Computed values

## HfNTe in No. 129
revTPSS results
formation energy: -1.05 eV/atom

## Zr₂Bi₂N in No. 164
r2SCAN results
magnetic moment: 0.00 μB/atom